Computed values

* Ti2VO5 [C2/c, #15]: r2SCAN+U energy change from FM to the most stable non-FM ordering -3.9 meV per magnetic atom